Simulation summary

1. a shorted capacitor of polar (Pca21) Hf0.5Zr0.5O2 (001) between W(110) electrodes, 8 cation planes thick, ordered alloy, bcc W strained to fit the film, abrupt single-domain model, polarization counted from cubic fluorite, with 1/2 O added and 1/2 H added for each outermost cation at its top interface, polarized toward the top interface: PBEsol on r2SCAN+rVV10 geometries (remark: not checked against measurements) shift of the top interface's electron barrier from the stoichiometric interface's -0.22 eV
2. shorted MIM capacitor with a wurtzite Al0.67Sc0.33N(0001) dielectric and Al(111) electrodes, 8 cation planes thick, ordered alloy with zigzag chains of the rarer cation, fcc Al strained to fit the film, abrupt single-domain model, with 1/3 N added for each outermost cation at its top interface, polarized toward the top interface: r2SCAN+rVV10 (remark: not checked against measurements; an electrode reconstructed; an electrode reconstructed in the reference capacitor) shift of the top interface's electron barrier from the stoichiometric interface's -0.28 eV
3. shorted MIM capacitor with a wurtzite Al0.67Sc0.33N(0001) dielectric and Pt(111) electrodes, 8 cation planes thick, ordered alloy with zigzag chains of the rarer cation, fcc Pt strained to fit the film, single domain, with 1 N added for each outermost cation at its top interface, polarized toward the top interface: RPBE on r2SCAN+rVV10 geometries (remark: not checked against measurements) shift of the top interface's electron barrier from the stoichiometric interface's -0.46 eV
4. short-circuited SrRuO3/BaTiO3/SrRuO3 (001) capacitor with a tetragonal P4mm film and RuO2-terminated electrodes, 17 cation planes thick, ending in BaO, cubic perovskite SrRuO3 strained to fit the film, abrupt single-domain model, with Sr in place of all the outermost cations at its top interface, polarized away from the top interface: r2SCAN+rVV10 (remark: not checked against measurements; sensitive to spin; sensitive to spin in the reference capacitor) shift of the top interface's electron barrier from the stoichiometric interface's 0.05 eV
5. short-circuited Pt(001)/PbTiO3(001)/Pt(001) capacitor with a tetragonal P4mm film, 17 cation planes thick, ending in TiO2, fcc Pt strained to fit the film, abrupt single-domain model, with Zr in place of all the outermost cations at its top interface, polarized toward the top interface: RPBE on r2SCAN+rVV10 geometries (remark: not checked against measurements; a band edge is near the Fermi level in r2SCAN+rVV10, so carriers may spill into the film) shift of the top interface's electron barrier from the stoichiometric interface's 1.39 eV
6. short-circuited Ru(0001)/Hf0.5Zr0.5O2(111)/Ru(0001) capacitor with a polar Pca2_1 film, 6 cation planes thick, ordered alloy, hcp Ru strained to fit the film, abrupt single-domain model, polarization counted from cubic fluorite, with 1/2 N added for each outermost cation at its top interface, polarized away from the top interface: LDA on r2SCAN+rVV10 geometries (remark: not checked against measurements) shift of the top interface's electron barrier from the stoichiometric interface's 0.27 eV
7. a shorted capacitor of polar (Pca21) Hf0.5Zr0.5O2 (001) between Mo(110) electrodes, 8 cation planes thick, ordered alloy, bcc Mo strained to fit the film, abrupt single-domain model, polarization counted from cubic fluorite, with 1/2 O added and 1/2 H added for each outermost cation at its top interface, polarized away from the top interface: LDA on r2SCAN+rVV10 geometries (remark: not checked against measurements) shift of the top interface's electron barrier from the stoichiometric interface's 0.17 eV
8. short-circuited TiN(111)/Pca2_1-Hf0.5Zr0.5O2(001)/TiN(111) heterostructure with each electrode terminated by its Ti plane, 8 cation planes thick, ordered alloy, rock-salt TiN strained to fit the film, abrupt single-domain model, polarization counted from cubic fluorite, with 1/2 F added for each outermost cation at its top interface, polarized away from the top interface: RPBE on r2SCAN+rVV10 geometries (remark: not checked against measurements; the reference film became distorted at an interface) shift of the top interface's electron barrier from the stoichiometric interface's -0.25 eV